First-principles data

According to rev-vdW-DF2//r²SCAN+rVV10, the reaction H(surface) + HCl(g) → Cl(surface) + H2(g) on Si(111), with one H on each top Si atom, after replacing 5.2 H per nm² by Cl (1.15 nm² cell) (remark: r2SCAN+rVV10 missed its lab check on metals) has a ΔE_r averaged over coverage from 0 to this value of -0.84 eV and an average ΔE of reaction over the coverage range from 2.6 per nm² to the present coverage of -0.80 eV.
According to LAK on r²SCAN geometries, a Zn atom (bonded to 3 O; 3.82 Å from the defect) at interstitial H (charge -1; as H on metal; nearest metals Ga at 1.6 Å, In at 2.2 Å, Zn at 3.5 Å, Zn at 3.8 Å and In at 4.0 Å) in low-density a-InGaZnO₄ (ρ = 4.75 g/cm³) (remark: such values missed their lab check; a learned potential made the glass; usually not the lowest form at this charge) has a ⁶⁷Zn NQCC (C_Q) of 52.1 MHz.
At the HSE06 ΔSCF on r²SCAN+rVV10 geometries level, a Si atom (in Cl2HSi; bonded to H and 2 Cl, and to O of the surface) of the adsorbed product of the step O-H* + SiHCl3 → O-SiHCl2* + HCl on α-cristobalite SiO₂(101) surface with 4.9 single silanol groups per nm² (at a coverage of 0.61/nm²) (remark: not checked against measurements; the product may have lower forms) shows a Si 2p3/2 core-level binding energy shift ΔE_B referenced to Si coordinated by H and 3 Cl in the free SiHCl₃ molecule of -0.22 eV.
At the HSE06 ΔSCF on r²SCAN+rVV10 geometries level, a surface Hf atom (bonded to 6 O, and to Cl of the adsorbate; 1.1 Å below the adsorbate-free surface's top heavy atom) beside the adsorbed product of the step O-H* + HfCl4 → O-HfCl3* + HCl on hydroxylated (001) face of monoclinic-phase HfO₂ bearing 7.6 bridging OH groups per square nanometer (at a coverage of 0.95/nm²) (remark: its lab check passed, but had no case like this; the product may have lower forms; less sure for a transition metal in a compound) shows a Hf 4f7/2 CLS relative to the substrate component of -0.03 eV.